Computed values

[GFN1-xTB (tight binding)] ordered Ge₂.₅Si₁.₅C₃ (space group Cm), +2% biaxial strain in the (001) plane, other dimensions held: D(E) averaged from about 0.4 eV below to about 0.4 eV above E_F = 0.084 states/eV per atom
[AM05] Ca₃Sc₂O₇ (space group I4/mmm) (remark: doubtful: the average over energy may be far from the value at the Fermi level itself, and can even change the other way): D(E) averaged from about 0.4 eV below to about 0.4 eV above E_F = 0.842 states/eV per atom
[r²SCAN] HfPtCuIn (space group F-43m): D(E) averaged from about 0.4 eV below to about 0.4 eV above E_F = 0.336 states/eV per atom
[SOGGA] Sc2Hf3Fe (space group P63/mmc): D(E) averaged from about 0.4 eV below to about 0.4 eV above E_F = 1.445 states/eV per atom
[r²SCAN] Lu2SbTe (space group Fd-3m), on the lattice of Y2SbTe: D(E) averaged from about 0.4 eV below to about 0.4 eV above E_F = 0.369 states/eV per atom
[WC] FeAu₃C₆N₆ (space group P-31m): D(E) averaged from about 0.4 eV below to about 0.4 eV above E_F = 0.446 states/eV per atom, spin polarization near E_F = -20.78 %, largest single-site spin moment (m_max) = 0.278 μ_B
[PBEsol] Sr₃NbFe₂Se₉ (space group P-3m1): D(E) averaged from about 0.4 eV below to about 0.4 eV above E_F = 0.702 states/eV per atom, spin polarization near E_F = -33.70 %, largest single-site spin moment (m_max) = 2.604 μ_B
[HSE06+D3(BJ)] NbW3S4Se4 (space group Imm2), +3% uniaxial strain along [001], other dimensions held: D(E) averaged from about 0.4 eV below to about 0.4 eV above E_F = 0.237 states/eV per atom